DFT results

- 3C-silicon carbide (F-43m), Ga_Si center, [defect] = 1×10²⁰ cm⁻³, q = -1, ignoring scattering from mobile carriers: HSE06 (partly with r2SCAN force constants) + T-matrix and Boltzmann transport (remark: the same calculation in r2SCAN missed its lab check on dopants that give free carriers; the defect's scattering is probably a little low) average phonon-defect scattering rate at 2 THz 0.20 ns⁻¹, average phonon-defect scattering rate at 3 THz 1.6 ns⁻¹, average phonon-defect scattering rate at 4 THz 9.9 ns⁻¹, average phonon-defect scattering rate at 6 THz 300 ns⁻¹, average phonon-defect scattering rate at 8 THz 87 ns⁻¹, average phonon-defect scattering rate at 12 THz 64 ns⁻¹
- zinc-blende InAs (F-43m), Zn on In's site, charge -1, no free-carrier scattering, 1e20 defects/cm³: r2SCAN + T-matrix and Boltzmann transport (remark: this method missed its lab check on dopants that give free carriers; the defect's scattering is probably a little low; the change in the bonds probably reaches beyond the atoms calculated; the host's gap nearly or wholly closes in this functional) average phonon-defect scattering rate at 0.5 THz 0.021 ns⁻¹, average phonon-defect scattering rate at 1 THz 0.63 ns⁻¹, average phonon-defect scattering rate at 1.5 THz 11 ns⁻¹, average phonon-defect scattering rate at 2 THz 22 ns⁻¹
- rock-salt magnesium oxide, Zn_Mg center, with 1 × 10²⁰ cm⁻³ of charge-neutral defects: r2SCAN + T-matrix and Boltzmann transport (remark: this method missed its lab check) average phonon-defect scattering rate at 2 THz 0.37 ns⁻¹, average phonon-defect scattering rate at 3 THz 3.2 ns⁻¹, average phonon-defect scattering rate at 4 THz 29 ns⁻¹, average phonon-defect scattering rate at 6 THz 110 ns⁻¹, average phonon-defect scattering rate at 8 THz 32 ns⁻¹, average phonon-defect scattering rate at 12 THz 28 ns⁻¹
- wurtzite gallium nitride (P6₃mc), B_Ga center, with 1 × 10²⁰ cm⁻³ of charge-neutral defects: HSE06 (partly with r2SCAN force constants) + T-matrix and Boltzmann transport (remark: the same calculation in r2SCAN missed its lab check; from a small supercell, whose images affect the defect strongly) average phonon-defect scattering rate at 1 THz 0.046 ns⁻¹, average phonon-defect scattering rate at 1.5 THz 0.23 ns⁻¹, average phonon-defect scattering rate at 2 THz 0.70 ns⁻¹, average phonon-defect scattering rate at 3 THz 3.4 ns⁻¹, average phonon-defect scattering rate at 4 THz 11 ns⁻¹, average phonon-defect scattering rate at 6 THz 52 ns⁻¹
- zinc-blende GaP (F-43m), C on Ga's site, charge -1, C relaxed off the site, no free-carrier scattering, 1e20 defects/cm³: HSE06 (partly with r2SCAN force constants) + T-matrix and Boltzmann transport (remark: the same calculation in r2SCAN missed its lab check on dopants that give free carriers; the defect's scattering is probably a little low; from a small supercell, whose images affect the defect strongly) average phonon-defect scattering rate at 0.5 THz 0.020 ns⁻¹, average phonon-defect scattering rate at 1 THz 0.37 ns⁻¹, average phonon-defect scattering rate at 1.5 THz 2.7 ns⁻¹, average phonon-defect scattering rate at 2 THz 17 ns⁻¹, average phonon-defect scattering rate at 3 THz 60 ns⁻¹
- zincblende gallium arsenide, bromine on the arsenic site, N$_{defect}$ = 1e20 cm^-3, charge state +2, free-carrier scattering omitted: r2SCAN + T-matrix and Boltzmann transport (remark: this method missed its lab check on dopants that give free carriers; the defect's scattering is probably a little low) average phonon-defect scattering rate at 0.5 THz 0.053 ns⁻¹, average phonon-defect scattering rate at 1 THz 1.1 ns⁻¹, average phonon-defect scattering rate at 1.5 THz 9.4 ns⁻¹, average phonon-defect scattering rate at 2 THz 38 ns⁻¹, average phonon-defect scattering rate at 3 THz 61 ns⁻¹, average phonon-defect scattering rate at 4 THz 91 ns⁻¹
- wurtzite ZnO (P63mc), Nb on Zn's site, charge +3, no free-carrier scattering, 1e20 defects/cm³: PBEsol (partly with r2SCAN force constants) + T-matrix and Boltzmann transport (remark: the same calculation in r2SCAN missed its lab check on dopants that give free carriers; the defect's scattering is probably a little low; the change in the bonds probably reaches beyond the atoms calculated; the longest shear waves are probably too slow) average phonon-defect scattering rate at 0.5 THz 0.32 ns⁻¹, average phonon-defect scattering rate at 1 THz 3.3 ns⁻¹
- zinc-blende ZnSe, Sn_Zn center, [defect] = 1×10²⁰ cm⁻³, q = +2, ignoring scattering from mobile carriers: PBEsol (partly with r2SCAN force constants) + T-matrix and Boltzmann transport (remark: the same calculation in r2SCAN missed its lab check on dopants that give free carriers; the defect's scattering is probably a little low; the change in the bonds probably reaches beyond the atoms calculated) average phonon-defect scattering rate at 0.5 THz 0.044 ns⁻¹, average phonon-defect scattering rate at 1 THz 0.94 ns⁻¹, average phonon-defect scattering rate at 1.5 THz 12 ns⁻¹, average phonon-defect scattering rate at 2 THz 61 ns⁻¹, average phonon-defect scattering rate at 3 THz 18 ns⁻¹
- diamond-cubic germanium, Zr_Ge center, neutral, Zr relaxed off-center, defect concentration 1 × 10²⁰ cm⁻³: HSE06 (partly with r2SCAN force constants) + T-matrix and Boltzmann transport (remark: the same calculation in r2SCAN missed its lab check; from a small supercell, whose images affect the defect strongly) average phonon-defect scattering rate at 0.5 THz 0.13 ns⁻¹, average phonon-defect scattering rate at 1 THz 2.8 ns⁻¹, average phonon-defect scattering rate at 1.5 THz 35 ns⁻¹, average phonon-defect scattering rate at 2 THz 140 ns⁻¹, average phonon-defect scattering rate at 3 THz 75 ns⁻¹, average phonon-defect scattering rate at 4 THz 53 ns⁻¹
- tetragonal rutile tin dioxide, Hᵢ center, [defect] = 1×10²⁰ cm⁻³, q = +1, ignoring scattering from mobile carriers: PBEsol (partly with r2SCAN force constants) + T-matrix and Boltzmann transport (remark: the same calculation in r2SCAN missed its lab check on dopants that give free carriers; the defect's scattering is probably a little low) average phonon-defect scattering rate at 1.5 THz 0.40 ns⁻¹, average phonon-defect scattering rate at 2 THz 1.7 ns⁻¹, average phonon-defect scattering rate at 3 THz 20 ns⁻¹, average phonon-defect scattering rate at 4 THz 25 ns⁻¹, average phonon-defect scattering rate at 6 THz 34 ns⁻¹, average phonon-defect scattering rate at 8 THz 38 ns⁻¹
- cubic diamond (carbon), F_C center, [defect] = 1×10²⁰ cm⁻³, q = +1, ignoring scattering from mobile carriers: HSE06 (partly with r2SCAN force constants) + T-matrix and Boltzmann transport (remark: the same calculation in r2SCAN missed its lab check on dopants that give free carriers; from a small supercell, whose images affect the defect strongly) average phonon-defect scattering rate at 4 THz 0.82 ns⁻¹, average phonon-defect scattering rate at 6 THz 7.6 ns⁻¹, average phonon-defect scattering rate at 8 THz 230 ns⁻¹, average phonon-defect scattering rate at 12 THz 100 ns⁻¹, average phonon-defect scattering rate at 16 THz 110 ns⁻¹, average phonon-defect scattering rate at 24 THz 110 ns⁻¹
- c-silicon, Ru_Si center, with 1 × 10²⁰ cm⁻³ of charge-neutral defects: HSE06 (partly with r2SCAN force constants) + T-matrix and Boltzmann transport (remark: the same calculation in r2SCAN missed its lab check; from a small supercell, whose images affect the defect strongly) average phonon-defect scattering rate at 1 THz 0.24 ns⁻¹, average phonon-defect scattering rate at 1.5 THz 1.7 ns⁻¹, average phonon-defect scattering rate at 2 THz 11 ns⁻¹, average phonon-defect scattering rate at 3 THz 250 ns⁻¹, average phonon-defect scattering rate at 4 THz 95 ns⁻¹, average phonon-defect scattering rate at 6 THz 89 ns⁻¹